crystal & space group & system & theory & remark & result \\
\hline
(111) face of bare rhodium & - & ordered monolayer of the phosphonic acid C11H25O4P (R-PO(OH)2 → RPO3H* + ½ H2, R = 11-hydroxyundecyl), 3.22 molecules per nm², 1 per cell & optB88-vdW on rev-vdW-DF2 geometries & not checked against measurements; noisy by about 0.05 eV & work function of the bare surface 5.47 eV \\
rock-salt MgO with 2 Al for Mg and 2 N for O in 16 formula units & - & lowest arrangement found, stress-free, space group Fmmm, pseudocubic axes a ≤ b ≤ c & r2SCAN+rVV10 & not checked against measurements & length of lattice vector a 4.175 angstrom; cell parameter along the b axis 4.175 angstrom; unit-cell dimension c 4.176 angstrom; formula-unit volume 18.19 Å3; largest deviation of α, β or γ from 90° 0.2 ° \\
the reaction Co(CH2CHCH2)(CO)3* → Co(CH2CHCH2)(CO)2* + CO* on Co/Si-terminated CoSi(100) precovered with 5.1 I per nm² & - & 1.56 nm² cell & harmonic transition-state theory on optB88-vdW//rev-vdW-DF2 & the same calculation in rev-vdW-DF2 missed its lab check on clean surfaces' barriers; may be too fast, as any rise to the separated fragments isn't counted & log10 k$_{fwd}$ (s⁻¹) at 200 °C -7.8; log10 k$_{fwd}$ (s⁻¹) at 300 °C -4.6; log10 k$_{fwd}$ (s⁻¹) at 400 °C -2.4; log10 of the reactive sticking coefficient at 300 °C, neglecting site blocking by the layer -17.5 \\
ordered Hf$_{0.5}$Zr$_{0.5}$O$_{2}$ & #7 & H$_{\mathrm{i}}$–W$_{\mathrm{Hf}}$ pair, polar orthorhombic phase, Hf and Zr in alternate (001) planes, charge 0, spin 1/2, about C1 symmetry, nucleus: O with 1 W at 2.12 Å, 2 Zr at 2.16 to 2.30 Å and 1 Hf at 2.26 Å, 2.12 Å from the atom with the most spin & DD-PBE0 on HSE06 geometries & the sign means little, as η is near 1 & oxygen-17 quadrupole coupling constant (QCC) -1.88 MHz \\